[HSE] Si, substitutional chlorine atom, charge 0, spin 1/2, about C1 symmetry, nucleus: Si with 4 Si at 2.35 to 2.36 Å, 6.82 Å from the atom with the most spin (remark: may be spin-contaminated; rough, as it's sensitive to the k-mesh; the isotropic part lacks core polarization): principal ²⁹Si hyperfine value (smallest in size) = -40.8 MHz, principal ²⁹Si hyperfine value (middle in size) = -43.2 MHz, principal ²⁹Si hyperfine value (largest in size) = -51.0 MHz
[rev-vdW-DF2//r2SCAN+rVV10] slab of Ge(111) whose top-layer atoms are each capped with one H, etch step (*Ge)2Ge(OH)2 + H2O(g) + NH3(g) → (*Ge)Ge(OH)3 + *GeH + NH3(g) (H2O breaking the Ge-Ge back bond, with NH3 as the proton's relay; once the site has reacted with 1 H2O), 1.25 nm² surface cell (remark: r2SCAN+rVV10 missed its lab check on barriers; a higher saddle may lie on the way; the saddle covers only a later part of the step; the saddle covers only part of the step): reverse barrier (from the adsorbed products) = 0.81 eV
[r²SCAN] Nb (space group No. 229), interstitial manganese diffusion (remark: this method missed its lab check; a lower path may be missing): energy of the highest saddle above the substitutional guest = 2.72 eV
[r2SCAN+rVV10] O3≡Si• dangling bond near the SiO2/Si0.5Ge0.5(001) interface, with the Si0.5Ge0.5 pseudomorphically strained to Si, 3.6 Å into the amorphous SiO2 from interface 2, total charge 0, reaction: Si-H + H2O → Si-OH + H2 (remark: one path at one site in one model; an end point may not be fully relaxed; not checked against measurements): forward barrier = 1.50 eV
[r2SCAN+rVV10//rev-vdW-DF2] SiClF adsorbate on the Si-terminated (021) surface of ZrSi2 (axis setting c < a < b) (remark: the same calculation in rev-vdW-DF2 missed its lab check): formation energy (against HF(g), SiH4(g), HCl(g) and H2(g)) = -3.06 eV
[RPBE] antimony adatom on molybdenum (211) (remark: the same calculation in r2SCAN+rVV10 missed its lab check on barriers): hopping diffusion barrier in the easiest direction = 0.442 eV, hopping diffusion barrier in the second easiest direction = 1.324 eV, barrier for exchange with a surface atom = 1.527 eV
[r2SCAN ΔSCF on r2SCAN+rVV10 geometries] α-cristobalite SiO2(101) surface with 4.9 single silanol groups per nm², surface O atom (bonded to H and Si, and to In of the adsorbate; donating an H bond to O; 0.1 Å below the adsorbate-free surface's top heavy atom) beside intact adsorbed InBr3, adsorbed at a surface density of 0.61 × 10¹⁴ per cm² (remark: its lab check passed, but had no case like this): core-level O 1s binding energy (from the vacuum level of the adsorbate-free surface, calibrated to one measured line) = 539.29 eV, core-level O 1s binding-energy shift (relative to the substrate's own line) = 1.31 eV, initial-state part of the O 1s shift (relative to the substrate's own line) = 1.36 eV, final-state (screening) part of the O 1s shift (relative to the substrate's own line) = -0.05 eV
[PBEsol on HSE06 geometries] ZnO, complex formed by a silver-for-zinc substitution and a zinc vacancy, charge 0, spin 1/2, about Cs symmetry, nucleus: O with 4 Zn at 1.97 to 1.98 Å, 2.98 Å from the atom with the most spin, mean of 2 alike (remark: not a gapped ground state in this method): isotropic ¹⁷O hyperfine coupling a = -0.57 MHz, axial ¹⁷O hyperfine coupling b (A∥ = a + 2b) = -4.67 MHz, quadrupole coupling eQVzz/h of ¹⁷O = -0.52 MHz, net spin on the atom (in its Voronoi cell) = 0.030 electrons
[HSE06 on r2SCAN geometries] amorphous In-Ga oxide (In:Ga = 1:1), In atom (bonded to 6 O at 2.12 to 2.28 Å), defect-free, quenched sample 6 (remark: such values missed their lab check, which had only other elements; a learned potential made the glass): quadrupole coupling C_Q of ¹¹⁵In = -162 MHz
[r2SCAN on r2SCAN+rVV10 geometries] vitreous La2Si2O7, reaction Si-O + HBr → Si-Br + H-O of one molecule with one Si-O bond, single 1.66 Å bond picked for low TS energy, attacked Si 4-fold coordinated by O, leaving O 2-fold coordinated by Si, bond angle at that O 123° (remark: barely checked against measurements; a learned potential made the glass; other bonds change too; probably about 0.2 eV too low, to judge by coupled cluster on molecules; the search is unsure in glasses with a metal; the highest of 2 saddles): transition-state energy (relative to the free gas and the empty glass) = 1.67 eV
[RPBE + harmonic transition-state theory on rescaled rev-vdW-DF2 geometries and vibrations] outward diffusion of B at the Rh(100) surface, 1.7 B atoms/nm², from its most stable site up to 2.15 Å deep to that on the surface (remark: not checked against measurements): log10 of the rate constant in s⁻¹ (200 °C) = 10.8, log10 of the rate constant in s⁻¹ (300 °C) = 11.3, log10 of the rate constant in s⁻¹ (400 °C) = 11.6
[r²SCAN] ZrO2 (space group No. 137), tetragonal phase, pulled along [100] with every other stress component zero (remark: past the first instability in r2SCAN): lowest phonon frequency (over a small supercell's wavevectors without the translations, negative if imaginary, at 2.5% tensile strain) = -1.35 THz, lowest phonon frequency (over a small supercell's wavevectors without the translations, negative if imaginary, at 5% tensile strain) = -3.51 THz, lowest phonon frequency (over a small supercell's wavevectors without the translations, negative if imaginary, at 10% tensile strain) = -5.22 THz, lowest phonon frequency (over a small supercell's wavevectors without the translations, negative if imaginary, at 17.5% tensile strain) = -4.55 THz, lowest phonon frequency (over a small supercell's wavevectors without the translations, negative if imaginary, at 27.5% tensile strain) = -6.93 THz
[PBEsol on r2SCAN+rVV10 geometries] 10-cation-layer rutile (P42/mnm) TiO2(001) slab in vacuum, 2×2 supercell, 4 HF adsorbed on each surface per 84 Å² cell (remark: not checked against measurements; these methods wrongly put other TiO2 phases below rutile): energy relative to the bulk rutile (P42/mnm) phase and free HF at 0 K = -12.1 meV per cation
[DD-PBE0 on HSE06 geometries] HfO2 (space group Pca21), Ti on Hf's site, charge -2, spin 1, about C1 symmetry, nucleus: Hf with 7 O at 2.06 to 2.23 Å, 3.38 Å from the atom with the most spin (remark: the electron may be partly the host's own): net spin on the atom (in its Voronoi cell) = 0.010 electrons
[a mean-field microkinetic model on r2SCAN+rVV10//rev-vdW-DF2 (worse than guessing on published processes)] Ru growth on Ru(0001) by thermal ALD, half-cycle A: Ru(chd)(CO)3, half-cycle B: HCHO, doses: 10 Pa for 2 s then 100 Pa for 10 s, with 5 s purges, chd: 1,3-cyclohexadiene (remark: this model missed its lab check; the model has no sink for the precursor's carbon, so any that stays limits growth; unlimited, CVD-like growth from an endless supply of gas, with solid C favoured): net Ru growth per cycle (200 °C) = 160 atoms/nm²
[r²SCAN] amorphous In-Ga-Zn oxide (In:Ga:Zn = 1:4:1), Ga atom (bonded to 4 O; 2.75 Å from the defect) at an O vacancy holding one H (charge +1; as H on metal; the missing O was bonded to 1 In, 1 Ga and 1 Zn; nearest metals Ga at 2.1 Å, Zn at 2.1 Å, In at 2.7 Å, Ga at 2.7 Å and Zn at 3.1 Å) (remark: not checked against measurements; a learned potential made the glass; without the cell's charged background, about 0.2 eV higher per unit of positive charge; with the core hole its sign may differ): initial-state Ga 1s binding-energy shift (relative to its element's mean in the defect-free film) = -0.31 eV, initial-state Ga 1s binding-energy shift (relative to the same atom without the defect) = -0.21 eV
[r2SCAN+rVV10] clean W(110) surface, N atom (in C12H30MoN4; bonded to 2 C and Mo) of reacted Mo(NtBu)2(NMe2)2 (split into C10H24MoN3 (on W) and C2H6N (on W)), adsorbed at a surface density of 0.67 × 10¹⁴ per cm² (remark: other products may be lower): bond length N-C = 1.45 Å, bond length N-Mo = 1.99 Å, height above the adsorbate-free surface's top heavy atom = 3.6 Å
[r2SCAN with half a core hole] amorphous oxide of Ga and Zn in the atomic ratio 1:1, O atom (neighbours Ga at 1.83 Å (which has 4 O), Ga at 1.88 Å (4 O), Ga at 2.11 Å (5 O)), defect-free, melt-quenched sample 7, broadened by 1 eV, energy scale aligned to the experimental peak of ZnO (remark: not checked against measurements; a learned potential made the glass): peak cross-section of the O K-edge absorption (1st of 3 peaks) = 1.24 Mb, peak cross-section of the O K-edge absorption (2nd of 3 peaks) = 0.78 Mb, peak cross-section of the O K-edge absorption (3rd of 3 peaks) = 0.42 Mb
[r2SCAN ΔSCF on HSE06 geometries] Al2O3 on Ge(001), O atom (bonded to 4 Al at 1.79 to 2.08 Å; 2.5 Å from the defect's centre; 2.9 Å into the amorphous Al2O3 from the interface) at an O vacancy (charge +2; 3.5 Å into the amorphous Al2O3 from the interface) in a stack (remark: atoms' shifts narrowly missed their lab check; one small model of the interface; includes a wider rearrangement of the stack): core-level O 1s binding-energy shift (relative to the mean line inside the amorphous Al2O3 without the defect) = 1.34 eV
[a collision-limit estimate on r2SCAN-D4//PBE0-D3(BJ)] gas-phase reaction TiH(OMe)3 → Ti(OMe)3 + H (remark: not checked against measurements): log10 of an upper bound on the high-pressure rate constant in s⁻¹ (200 °C) = -11.5, log10 of an upper bound on the high-pressure rate constant in s⁻¹ (300 °C) = -6.4, log10 of an upper bound on the high-pressure rate constant in s⁻¹ (400 °C) = -2.9
[HSE] SiO2 on Si(110), Si dangling bond (backed by three Si, a centre of the Pb family) near the interface, 0.7 Å into the Si from interface 2, total charge 0, reaction: Si• + H2 → Si-H + H (remark: one path at one site in one model; the bonds that change differ from those named; this method missed its lab check): reaction energy from separated reactants to separated products = 1.17 eV
[HSE06 on r2SCAN geometries] amorphous In-Ga-Zn-O (In:Ga:Zn = 3:2:1), O atom (bonded to 2 In and 1 Ga; 3.62 Å from the defect) at interstitial H (charge -1; as a hydroxyl; nearest metals Ga at 2.4 Å, In at 2.7 Å, Ga at 2.8 Å, Ga at 3.0 Å and Ga at 3.0 Å) (remark: such values missed their lab check; a learned potential made the glass; metals trap two of the electrons, and in HSE06 such forms are almost never as stable as charge +1): quadrupole coupling C_Q of ¹⁷O = 5.66 MHz
[ωB97M-V/C-PCM//B3LYP-D4 with no outer waters and a literature proton hydration energy] deprotonation of [VO(NH3)(H2O)4]²⁺ in water to give [VO(NH3)(OH)(H2O)3]⁺ and H⁺ (remark: the same calculation in ωB97M-V/SMD missed its lab check): pKa at 25 °C = -4.1
[r²SCAN] amorphous oxide of In and Ga in the atomic ratio 1:5, O atom (bonded to 3 Ga; 3.26 Å from the defect) at interstitial H (charge +1; as a hydroxyl; nearest metals Ga at 2.3 Å, Ga at 2.6 Å, Ga at 2.8 Å, Ga at 2.8 Å and Ga at 2.8 Å) (remark: such values missed their lab check; a learned potential made the glass): quadrupole coupling C_Q of ¹⁷O = 5.98 MHz, field-gradient asymmetry η = 0.05
[r²SCAN] amorphous oxide of In and Ga in the atomic ratio 2:1, O atom (bonded to 4 In; 3.07 Å from the defect) at an O vacancy holding one H (charge -1; as H on metal; the missing O was bonded to 2 In and 1 Ga; nearest metals In at 1.6 Å, Ga at 1.8 Å, In at 2.2 Å, In at 3.5 Å and In at 3.5 Å) (remark: not checked against measurements; a learned potential made the glass; it may ionize in a larger cell; metals trap two of the electrons, and in HSE06 such forms are almost never as stable as charge +1; without the cell's charged background, about 0.2 eV higher per unit of positive charge; with the core hole its sign may differ): initial-state O 1s binding-energy shift (relative to its element's mean in the defect-free film) = 0.10 eV, initial-state O 1s binding-energy shift (relative to the same atom without the defect) = 0.08 eV
[PBEsol at r2SCAN's lattice] 4H-SiC, complex formed by a scandium-for-silicon substitution and silicon on the carbon site, 4H polytype, charge +3, Cs symmetry, local vibrational mode: the 3rd highest of 3, mostly of atoms other than the defect's Si, in a phonon gap (remark: its lab check passed, but had no case like this): harmonic wavenumber = 634 cm-1
[r2SCAN+rVV10 on rescaled r2SCAN geometries] Ta (space group No. 136), He bound to a monovacancy, energetically preferred Ta site, 2 Ta in the coordination shell of He (remark: not checked against measurements): binding energy of interstitial He to the vacancy (positive if they attract, without zero-point energy) = 1.48 eV, binding energy of interstitial He to the vacancy (positive if they attract, with zero-point energy from r2SCAN) = 1.50 eV
[HSE] AlN, complex formed by a zinc-for-aluminum substitution and an aluminum vacancy, charge 0, spin 1, about Cs symmetry, nucleus: N with 3 Al at 1.89 Å, with the most spin (remark: the ground state is unsure; may be spin-contaminated): principal ¹⁴N hyperfine value (smallest in size) = -5.80 MHz, principal ¹⁴N hyperfine value (middle in size) = -6.02 MHz, principal ¹⁴N hyperfine value (largest in size) = 51.1 MHz, core-polarization part of the isotropic ¹⁴N hyperfine coupling = -18.9 MHz
[HISS] Sc replacing Hf near the interface of an amorphous HfO2 layer on amorphous InGaZn4O7, 0.7 Å deep in the a-HfO2 layer measured from interface 1, bonded to 5 O (remark: one site in one model; shallow levels aren't counted): stable charge with the Fermi level at the VBM of amorphous InGaZn4O7 = 1 e, stable charge with the Fermi level at the CBM of amorphous InGaZn4O7 = -1 e
[PBE0-D4//rev-vdW-DF2] sublimation Al2(tBu)4(CH5N2)2(s) → Al2(tBu)4(CH5N2)2(g) (CH5N2 has SMILES CN[NH-]), hypothetical molecular crystal isostructural with its gallium counterpart, space group P21/c, 4 formula units per primitive cell (remark: the same calculation in rev-vdW-DF2 missed its lab check on differences between like compounds): static sublimation energy (no vibrations) = 114.1 kJ/mol, sublimation enthalpy at 298 K (estimated as the static energy minus 2RT) = 109.2 kJ/mol, D4 dispersion part of the static sublimation energy = 129.1 kJ/mol
[r²SCAN] C at an interstitial site near the interface between (0001)-oriented 4H-SiC and its Al2O3 overlayer, 4H-SiC (000-1) C-face/Al2O3, interface 2, 5.4 Å into the 4H-SiC, charge +2 bonded to 1 C and 2 Si, charge -2 bonded to 4 Si (remark: one site in one model; the defect moves or rebonds away from this site; its depth differs with its charge; the same calculation in HSE06 missed its lab check): effective correlation energy U (charge -1) = 0.06 eV
[GGA-PBEsol] polar orthorhombic (Pca21) Hf0.5Zr0.5O2 with Al on 6.25% of the cation sites, Ti on 3.12% of the cation sites and compensating vacancies on 1.56% of the O sites, stress-free, one quasi-random Zr15Hf14Al2TiO63 cell, uniform polarization reversal with oxygen crossing the cation planes, through Pbcm (remark: not checked against measurements): switching barrier = 138.1 meV per formula unit, energy of the reversed state relative to the start, with the dopants left in place = 9.5 meV per formula unit, spontaneous polarization (half the charge switched along c) = 73.5 μC/cm²